At the r²SCAN level, Mg at the Σ19 (331)[1-10] symmetric tilt grain boundary in fcc Cu (substituting for Cu 0.9 Å from the boundary plane, one solute atom per 1.11 nm²) (remark: this method missed its lab check) shows a segregation energy ΔE_seg from a bulk Cu substitutional site (negative if bound) of -0.03 eV.